First-principles data

Compound, Case, Theory, Remark, Gibbs energy of the addition intermediate at 25 °C measured from the isolated reactants [kJ/mol]
"Si-Si bond of SiF-Si at a corner of an H-terminated ten-atom silicon cluster (a (111) surface model), oxidized by H2O2 in the presence of HF in water", "microsolvated by 3 additional waters, 1 M etchant with its components preassociated, oxidation via a stepwise route", ωB97M-V/SMD//B3LYP-D4, this method missed its lab check; a structure keeps a stray imaginary mode, 71.1